DFT results

| Formula | System | Functional | Remark | E_des of the gaseous product [eV] |
|---|---|---|---|---|
| (2×1) Si0.5Ge0.5(100) with one chlorine atom chemisorbed on each atom of the surface dimers | etch step (*Ge)SiCl3 + *Ge-Cl → *Ge-*Ge + SiCl4(g), where the two that stay were already bonded before the step (SiCl4 leaving, with a neighbour's Cl; once the site has reacted with 2 HCl), at the Si atom initially coordinated to three Cl at 2.03, 2.03 and 2.04 Å and one Ge at 2.43 Å, breaking the 2.43 Å bond, 1.22 nm² supercell | HSE06-D3(BJ)//r2SCAN+rVV10 | r2SCAN+rVV10 missed its lab check on desorption; a better way to the gas may need less; includes the strain of a crowded layer; may include the relief of strain in an etched pit; one random arrangement of the alloy | 0.65 |